Simulation summary

According to PBEsol, CeO [Fm-3m] (-1.5% biaxial strain in the (111) plane, other dimensions held) has a lowest q = 0 optical phonon frequency ν_opt (minus sign if imaginary) of 397.7 cm-1.
According to Stillinger-Weber (force field), zinc-blende ZnS (-0.8% uniaxial strain along [001]) has a lowest q = 0 optical phonon frequency ν_opt (minus sign if imaginary) of 473.8 cm-1.
At the PBE level, HgSiNSb [P3m1, no. 156] shows a lowest q = 0 optical phonon frequency ν_opt (minus sign if imaginary) of 37.45 cm-1.
At the PBE level, W3AlC2 [P63/mmc, no. 194] shows a lowest q = 0 optical phonon frequency ν_opt (minus sign if imaginary) of 29.14 cm-1.
At the WC level, Li2PbO2 [C2/c] shows a lowest q = 0 optical phonon frequency ν_opt (minus sign if imaginary) of -147.1 cm-1.
According to PET-OMat-S (machine-learned potential), VPd2Pb [Fm-3m, no. 225] (remark: not the ground state) has a lowest q = 0 optical phonon frequency ν_opt (minus sign if imaginary) of 77.70 cm-1.
According to PBEsol, Al4As3P [P3m1, no. 156] has a lowest q = 0 optical phonon frequency ν_opt (minus sign if imaginary) of 57.44 cm-1.
According to PBE, NbRuCoAl [P4mm, no. 99] has a lowest q = 0 optical phonon frequency ν_opt (minus sign if imaginary) of 159.5 cm-1.
At the PET-MAD-S 1.6 (machine-learned potential) level, Co2NI [P-4m2, no. 115] shows a lowest q = 0 optical phonon frequency ν_opt (minus sign if imaginary) of 62.44 cm-1.
At the PBEsol level, K2ClBr [C2/m, no. 12] (+4.5% shear strain between [100] and [010]) shows a lowest q = 0 optical phonon frequency ν_opt (minus sign if imaginary) of 57.57 cm-1, an average electronic part of the relative permittivity of 2.506 and a long-wavelength refractive index n∞ averaged over polarisation directions of 1.583.
According to PBEsol, ScAlN2 [C2/m, no. 12] (+1.6% biaxial strain in the (010) plane, other dimensions held) has a lowest q = 0 optical phonon frequency ν_opt (minus sign if imaginary) of 149.6 cm-1 and an average electronic part of the relative permittivity of 8.160.
According to PET-OMAD-S (machine-learned potential), a two-dimensional crystal of GeSe has a lowest q = 0 optical phonon frequency ν_opt (minus sign if imaginary) of 72.81 cm-1.
According to PBEsol, Cd2PI [R3m, no. 160] has a lowest q = 0 optical phonon frequency ν_opt (minus sign if imaginary) of 33.59 cm-1.
According to PBEsol, wurtzite CdS [P63mc, no. 186] (+2% biaxial strain in the (10-10) plane, other dimensions held) has a lowest q = 0 optical phonon frequency ν_opt (minus sign if imaginary) of 47.50 cm-1.
At the LDA level, zinc-blende GaSb (+3% uniaxial strain along [111]) shows a lowest q = 0 optical phonon frequency ν_opt (minus sign if imaginary) of 219.6 cm-1.
According to PET-OMat-S (machine-learned potential), TaSi4C5 [R3m, no. 160] has a lowest q = 0 optical phonon frequency ν_opt (minus sign if imaginary) of 77.00 cm-1.
At the r2SCAN level, Pb2HfZrO6 [Fm-3m, no. 225] shows a lowest q = 0 optical phonon frequency ν_opt (minus sign if imaginary) of -175.4 cm-1.
According to MACE-MPA-0 (machine-learned potential), VSiO4 [I41md, no. 109] has a lowest q = 0 optical phonon frequency ν_opt (minus sign if imaginary) of 170.2 cm-1.
In experiments on unstrained AlN (P63mc), the electronic permittivity is 4.6 and the refractive index is 2.15 (infrared). At the PBEsol level, wurtzite AlN (-1.2% uniaxial strain along [0001]) shows a lowest q = 0 optical phonon frequency ν_opt (minus sign if imaginary) of 239.0 cm-1, an average electronic part of the relative permittivity of 4.549, a long-wavelength refractive index n∞ averaged over polarisation directions of 2.133 and a double refraction (ne − no) of 0.051.
At the GFN1-xTB (tight binding) level, a two-dimensional crystal of WSe2 (+2% biaxial strain in its plane) shows a lowest q = 0 optical phonon frequency ν_opt (minus sign if imaginary) of 176.7 cm-1.
According to MACE-MPA-0 (machine-learned potential), Hf3CrC2N2 [P4mm] has a lowest q = 0 optical phonon frequency ν_opt (minus sign if imaginary) of 46.51 cm-1.
At the PET-OMat-S+D3(BJ) (machine-learned potential) level, GeSiO4 [Cmmm, no. 65] (on the lattice of TiSiO4) shows a lowest q = 0 optical phonon frequency ν_opt (minus sign if imaginary) of 182.3 cm-1.
At the SevenNet-l3i5 (machine-learned potential) level, Co2PtNi2 [R3m, no. 160] shows a lowest q = 0 optical phonon frequency ν_opt (minus sign if imaginary) of 56.64 cm-1.
According to PBE, SiGe3 [P-4m2] (+1.2% biaxial strain in the (001) plane) has a lowest q = 0 optical phonon frequency ν_opt (minus sign if imaginary) of 85.61 cm-1.
At the PET-OMAD-S (machine-learned potential) level, W2O3Te3 [Cmmm, no. 65] shows a lowest q = 0 optical phonon frequency ν_opt (minus sign if imaginary) of -38.40 cm-1.
According to PET-OMat-S (machine-learned potential), Zr3Ge2SiN8 [Pm, no. 6] has a lowest q = 0 optical phonon frequency ν_opt (minus sign if imaginary) of -194.2 cm-1.
According to PBE, YAl2 [Fd-3m, no. 227] (-0.5% biaxial strain in the (001) plane) has a lowest q = 0 optical phonon frequency ν_opt (minus sign if imaginary) of 156.3 cm-1.
At the r2SCAN level, AuZnGa [F-43m, no. 216] shows a lowest q = 0 optical phonon frequency ν_opt (minus sign if imaginary) of 139.4 cm-1.
At the optB86b-vdW level, Al2NP [P3m1, no. 156] shows a lowest q = 0 optical phonon frequency ν_opt (minus sign if imaginary) of 146.1 cm-1.
According to MACE-MPA-0 (machine-learned potential), AgNa7O4 [R-3m, no. 166] has a lowest q = 0 optical phonon frequency ν_opt (minus sign if imaginary) of -104.1 cm-1.
At the PBE level, Zn2SSe [P-4m2, no. 115] shows a lowest q = 0 optical phonon frequency ν_opt (minus sign if imaginary) of 78.25 cm-1 and an average electronic part of the relative permittivity of 6.622.
According to PBEsol, cubic InAs [F-43m, no. 216] (+2.4% biaxial strain in the (111) plane) has a lowest q = 0 optical phonon frequency ν_opt (minus sign if imaginary) of 197.7 cm-1.